We ran LAK + Boltzmann transport with a constant relaxation time on Zr3O [No. 155] (r2SCAN-optimized geometry) (remark: the same calculation in r2SCAN missed its lab check on Hall coefficients for a constant mean free path; so anisotropic that a polycrystal's value can lie far from the mean) and found that its normal Hall coefficient at 295 K (low field along a, negative for n-type conduction) is -11.2 ×10⁻¹⁰ m³/C, its low-field ordinary Hall coefficient R_H at 295 K for B ∥ c is -3.54 ×10⁻¹⁰ m³/C and its direction-averaged ordinary low-field Hall coefficient R_H at 295 K (negative for electrons) is -8.66 ×10⁻¹⁰ m³/C.
When wurtzite Al0.75Sc0.25N:Be (18.8% of cation sites) with compensating N vacancies (6.25% of N sites) (zero external stress, single Al27Sc12Be9N45 SQS cell, lowest-lying free (unconstrained) switching path found, 48-f.u. cell) is calculated with HSE06 on r²SCAN+rVV10 geometries (remark: not checked against measurements), the polarization switching barrier is 37.7 meV per formula unit.
When RuO4 adsorbed on a full inhibitor layer of pivalic acid (bound by tBuCOOH + OH* → C5H9O2* + H2O; 2.8 per nm²), less one molecule per cell, on a-SiO2 with an OH site density of 4.1 sites/nm² (cell footprint 1.45 nm², gas pressure set to 10 Pa) is calculated with transition-state theory on HSE06-D3(BJ)//r²SCAN+rVV10 (remark: not checked against measurements; one patch of a glass that a learned potential made; the slab has a lower form; with estimated vibrations), the log10 of the equilibrium fractional coverage of the molecular (non-dissociated) precursor state at 250 °C, ignoring its reactions is -6.5.
When tetragonal (P42/nmc) HfO2 with Ba on 6.25% of the cation sites and Mo on 6.25% of the cation sites (stress-free, one quasi-random Hf28Ba2Mo2O64 cell) is calculated with r²SCAN+rVV10 (remark: the tetragonal cell is distorted, and is tetragonal only on average), the volume per cation is 34.24 Å³.
When CH3CH2CH2CH(ads) → CH3CH2CH2C(ads) + H(ads) on TiN(100) with mixed N/Ti termination is calculated with harmonic transition-state theory on RPBE//rev-vdW-DF2, the decadic logarithm of the forward rate coefficient in s⁻¹ at 200 °C is 2.4, the decadic logarithm of the forward rate coefficient in s⁻¹ at 300 °C is 4.3, the decadic logarithm of the forward rate coefficient in s⁻¹ at 400 °C is 5.6 and the log10 of the reverse rate constant in s⁻¹ at 300 °C, per site at unit coverages is 9.3.
We ran LAK on r²SCAN geometries on a Zn atom (neighbours O at 1.82, 1.97 and 1.99 Å; nearest metal Zn at 2.78 Å; 2.02 Å from the defect) at an O vacancy (charge +1; the missing O was bonded to 1 Ga and 2 Zn; nearest metals Ga at 1.8 Å, Zn at 2.0 Å, Zn at 2.3 Å, Ga at 3.2 Å and Ga at 3.5 Å) in amorphous In-Ga-Zn oxide (In:Ga:Zn = 1:4:1) (remark: a learned potential made the glass; this form is never the stable one in HSE06) and found that its site-projected s spin magnetisation (PAW sphere) is 0.010 electrons, its p-orbital spin population in the atom's PAW sphere is 0.017 electrons and its local d spin magnetization in the PAW sphere is 0.016 electrons.
When the gas-phase reaction CH3Br → CH3 + Br is calculated with a collision-limit estimate on ωB97M-V//PBE0-D3(BJ) with Lindemann falloff (remark: not checked against measurements), the log10 of the upper limit to the rate constant in s⁻¹ at 300 °C in 100 Pa of N2 is -13.5.
When the carbon interstitial in Ag [No. 225] is calculated with RPBE + defect scattering theory, the dilute-limit defect resistivity per at.% is 10.1 μΩ cm per at.%.
When a Ga atom (bonded to 4 O; 3.53 Å from the defect) at an O vacancy holding one H (charge +1; as H on metal; the missing O was bonded to 2 In, 1 Ga and 1 Zn; nearest metals Zn at 1.8 Å, In at 2.0 Å, In at 2.1 Å, Ga at 2.8 Å and Ga at 3.5 Å) in amorphous In-Ga-Zn oxide (In:Ga:Zn = 3:1:2) is calculated with r2SCAN (remark: not checked against measurements; a learned potential made the glass; without the cell's charged background, about 0.2 eV higher per unit of positive charge; with the core hole its sign may differ), the initial-state gallium 1s core-electron binding energy minus its mean value in the film without defects is -0.18 eV and the initial-state chemical shift of the Ga 1s XPS binding energy from the same atom's defect-free value is 0.01 eV.
When an isolated pair of neutral K and V atoms (lowest electronic state found, positive if the V end is positive) is calculated with scalar-relativistic r²SCAN, the dipole moment at a separation of 0.2 Å is -2.60 D, the dipole moment at a separation of 0.25 Å is -2.90 D, the dipole moment at a separation of 0.3 Å is -3.20 D, the dipole moment at a separation of 0.35 Å is -2.16 D, the dipole moment at a separation of 0.4 Å is 0.75 D and the dipole moment at a separation of 0.45 Å is 2.15 D.
When Ta(OH)⁺ formation from gas-phase TaCl(OH) (e⁻ + TaCl(OH) → Ta(OH)⁺ + Cl + 2e⁻) is calculated with r²SCAN-D4//ωB97X-D3(BJ) (remark: not checked against measurements; a ground state's spin is unsure), the thermochemical threshold E_th(0 K) is 12.10 eV.
When a free pair of neutral lithium and nitrogen atoms (lowest electronic state found, relative to the separated-atom limit) is calculated with scalar-relativistic r²SCAN (remark: not checked against measurements), the interaction energy ΔE_int at 0.05 Å is 4502.5 eV, the interaction energy ΔE_int at 0.07 Å is 2904.9 eV, the interaction energy ΔE_int at 0.1 Å is 1772.0 eV, the interaction energy ΔE_int at 0.125 Å is 1273.5 eV, the interaction energy ΔE_int at 0.15 Å is 954.9 eV and the interaction energy ΔE_int at 0.2 Å is 576.6 eV.
When the step in which adsorbed CH3NCCH and adsorbed O react to give adsorbed CH2NCCH and adsorbed OH on Ru(10-11) is calculated with rev-vdW-DF2 (remark: this method missed its lab check), the energy barrier measured from the isolated adsorbed reactants is 1.63 eV.
When interstitial H next to interstitial H in wurtzite GaN [P63mc] (in its lowest form at each charge) is calculated with HSE06 (remark: not checked against measurements), the ΔE^f (q = 0, hydrostatic, ΔV/V_0 = -1.5%) is 92 meV, the ΔE^f (q = 0, hydrostatic, ΔV/V_0 = +1.5%) is -89 meV, the formation enthalpy change of the defect in charge state 0 with -2% equibiaxial strain in the (001) plane is 221 meV, the formation enthalpy change of the defect in charge state 0 with +2% equibiaxial strain in the (001) plane is -208 meV, the change in defect formation energy at -1% strain under uniaxial stress along [100] for charge state 0, most favorable orientation is 36 meV and the change in defect formation energy at +1% strain under uniaxial stress along [100] for charge state 0, most favorable orientation is -36 meV.
We ran r²SCAN+rVV10 on the reaction Si-CH3 + HBr → Si-Br + CH4 of one molecule with one Si-CH3 bond in carbon-doped oxide (SiCOH) with two CH3 for every three Si (amorphous Si27C18O45H54 model) (at the transition state for a single 1.85 Å bond selected for its low TS energy, attacked Si coordinated by 3 O and 1 C, leaving C by 3 H and 1 Si at 110°, 111° and 112° to that bond) (remark: the glass is a bond-switching model) and found that its Bader charge on Si at the site of attack is 3.16 e, its QTAIM charge of the leaving C atom is -0.30 e, its Bader charge of the molecule-derived Br is -0.70 e and its atoms-in-molecules (AIM) net charge of the transferred hydrogen is -0.02 e.
When a full inhibitor layer of benzaldehyde (bound by benzaldehyde → benzaldehyde*) on a-HfO2 with an OH site density of 6.7 sites/nm² (supercell area 1.19 nm², surface density 0.8 molecules per nm²) is calculated with transition-state theory on ωB97M-V//r²SCAN+rVV10 (remark: r2SCAN+rVV10 missed its lab check on layers' densities and losses; one more molecule would fit; one patch of a glass that a learned potential made; this layer may not form), the log10[k_des,mol (s⁻¹)] at 150 °C is 2.2, the log10[k_des,mol (s⁻¹)] at 250 °C is 5.2, the log10[k_des,mol (s⁻¹)] at 350 °C is 7.3 and the log10[k_des,mol (s⁻¹)] at 450 °C is 8.7.